YPt5Ga2 (Immm) by r2SCAN → minimum Pt–Ga interatomic distance 2.41 Å, minimum Y–Ga interatomic distance 3.17 Å
Sm4Si2O7Se3 (I4_1/amd) by r2SCAN → minimum Si–O interatomic distance 1.63 Å, minimum Sm–O interatomic distance 2.34 Å, minimum Sm–Se interatomic distance 2.93 Å
CoMnIO6 (P-31c) by r2SCAN+U → minimum I–O interatomic distance 1.89 Å, minimum Co–O interatomic distance 1.90 Å, minimum Mn–O interatomic distance 2.20 Å
Na3Ce2(CO3)4F (P6_3/mmc) by r2SCAN+U → minimum C–O interatomic distance 1.28 Å, minimum Na–O interatomic distance 2.36 Å, minimum Ce–F interatomic distance 2.38 Å
CsGdSiS4 (P2_12_12_1) by r2SCAN+rVV10 → minimum Si–S interatomic distance 2.10 Å, minimum Gd–S interatomic distance 2.79 Å, minimum Cs–S interatomic distance 3.42 Å
CuMgAuO4 (Imma) by r2SCAN → minimum Cu–O interatomic distance 1.83 Å, minimum Mg–O interatomic distance 1.94 Å, minimum Au–O interatomic distance 1.98 Å
Ba2MnZrS6 (P2_1/c) by r2SCAN → minimum Mn–S interatomic distance 2.38 Å, minimum Zr–S interatomic distance 2.54 Å, minimum Ba–S interatomic distance 3.15 Å
C10H22I2N10NiS2 (P-1) by r2SCAN+rVV10 → minimum N–H interatomic distance 1.02 Å, minimum C–H interatomic distance 1.08 Å, minimum C–N interatomic distance 1.29 Å, minimum C–S interatomic distance 1.76 Å, minimum Ni–N interatomic distance 2.05 Å, minimum H–I interatomic distance 2.69 Å
Mg5Au4Al (P4/mmm) by r2SCAN → minimum Mg–Au interatomic distance 2.77 Å, minimum Mg–Al interatomic distance 2.91 Å
Sr3Zn4In2 (C2/m) by r2SCAN → first-neighbor distance r(Zn–Zn) 2.71 Å, minimum Zn–In interatomic distance 2.77 Å, minimum Sr–Zn interatomic distance 3.20 Å
BaZn2(BO3)2 (P-1) by r2SCAN → minimum B–O interatomic distance 1.36 Å, minimum Zn–O interatomic distance 1.89 Å, minimum Ba–O interatomic distance 2.69 Å
MgRhAu (Cmcm) by r2SCAN → minimum Mg–Rh interatomic distance 2.67 Å, minimum Mg–Au interatomic distance 2.81 Å
Sr2Au3Ga6 (P-62m) by r2SCAN → first-neighbor distance r(Ga–Ga) 2.57 Å, minimum Au–Ga interatomic distance 2.59 Å, minimum Sr–Au interatomic distance 3.32 Å
Y2Ir2Ge (C2/c) by r2SCAN → minimum Ir–Ge interatomic distance 2.55 Å, minimum Y–Ir interatomic distance 2.90 Å
pašavaite (Pd3Pb2Te2) by r2SCAN → minimum Pd–Te interatomic distance 2.62 Å, minimum Pd–Pb interatomic distance 2.91 Å
C11H14ClN3O3S (P-1) by r2SCAN+rVV10 → minimum H–O interatomic distance 0.98 Å, minimum H–N interatomic distance 1.02 Å, minimum C–H interatomic distance 1.08 Å, minimum C–O interatomic distance 1.23 Å, minimum C–N interatomic distance 1.29 Å, first-neighbor distance r(C–C) 1.37 Å